Calculations on La2Br4ICl (Amm2) with GGA-PBEsol yield a lowest optical phonon at the zone centre (negative if imaginary) of 49.25 cm⁻¹, a mean electronic relative permittivity of 4.418 and a long-wavelength refractive index (mean over directions) of 2.102.